First-principles data

Crystal & Symmetry & expt. & Method & Result \\
\hline
Ta2CoB2 & Immm & - & DFT-r2SCAN & density of states at the Fermi energy including spin-orbit interaction 0.39 per eV per atom; atomisation energy per atom including spin-orbit effects 7.10 eV atom⁻¹ \\
V4InC2S & P-6m2 & - & DFT-r2SCAN & sulfur electric field gradient (V_zz) 1.90 ×10²¹ V/m²; sulfur electric field gradient (EFG) asymmetry parameter 0.00; abs(C_Q) for S 3.19 MHz; highest NQR transition frequency for S 1.60 MHz \\
thenardite (Na2SO4) & Fddd & bulk modulus 43.4 GPa (thenardite, single crystal, 298 K, adiabatic) & DFT-r2SCAN & bulk elastic modulus 48 GPa \\
Sc3Pd4Zn4 & Immm & - & DFT-r2SCAN & zinc electric field gradient (V_zz) -2.99 ×10²¹ V/m²; zinc electric field gradient (EFG) asymmetry parameter 0.68; abs(C_Q) for Zn 8.83 MHz; highest NQR transition frequency for Zn 2.46 MHz \\
BaAg8In4 & I4/mmm & - & DFT-r2SCAN & occupation n_5p per In atom 2.7; centroid of the occupied In 5p PDOS (E_F = 0) -3.03 eV \\
ScRhPtGa & I-4m2 & - & DFT-r2SCAN & scandium electric field gradient (V_zz) -0.98 ×10²¹ V/m²; scandium electric field gradient (EFG) asymmetry parameter 0.00; abs(C_Q) for Sc 5.19 MHz; highest NQR transition frequency for Sc 1.11 MHz; rhodium electric field gradient (V_zz) 3.57 ×10²¹ V/m²; rhodium electric field gradient (EFG) asymmetry parameter 0.00 \\
La4Ni2In5 & P2/m & - & DFT-r2SCAN & mean net atomic charge of La from Bader analysis 1.27 e; mean net atomic charge of Ni from Bader analysis -1.01 e; mean net atomic charge of In from Bader analysis -0.61 e \\
CuV2F12 & P-1 & - & r2SCAN+rVV10 shifted to the HSE06 gap & photon energy at which the direct absorption coefficient reaches 1 μm⁻¹ 3.51 eV; calculated blueshift of the absorption onset from the bandgap 0.02 eV; photon energy at which the direct absorption coefficient reaches 10 μm⁻¹ 3.82 eV; α_direct at λ = 589 nm 0.00 per μm; ideal solar cell efficiency η (thickness L = 0.5 μm, direct absorption) 1.1 % \\
YZrNi2 & Amm2 & - & DFT-r2SCAN & bare plasma frequency ω_pl 4.03 eV; Fermi velocity v_F (rms) 3.93 ×10⁵ m/s; figure of merit ρ_0λ 12.5 ×10⁻¹⁶ Ω m²; minimum plasma frequency 3.59 eV; largest principal plasma frequency 4.31 eV; product of resistivity and electron mean free path along the most favourable axis 11.4 ×10⁻¹⁶ Ω m² \\
SrCaSe2 & P4/mmm & - & r2SCAN+rVV10 & modulus of rigidity 33.5 GPa; Young modulus 82.0 GPa; lateral contraction ratio ν 0.23; D_calc 4.20 g/cc; bulk modulus −V(∂P/∂V) 49.8 GPa; A_U 0.55 \\
Y4Pt3Si & Pmm2 & - & DFT-r2SCAN & modulus of rigidity 31.2 GPa; Young modulus 85.1 GPa; lateral contraction ratio ν 0.36; D_calc 9.02 g/cc; bulk modulus −V(∂P/∂V) 104 GPa; A_U 0.68 \\
ZnMnF5 & C2/c & - & r2SCAN+U & electron DOS effective mass 3.3 m_e; effective conduction band density of states (300 K) 1.5e+20 cm^-3; gap to the next-higher conduction band in the same spin channel 0.30 eV; effective mass (holes) 13 m_e; m_h* (DOS) 17 m_e; effective valence band density of states (300 K) 1.8e+21 cm^-3 \\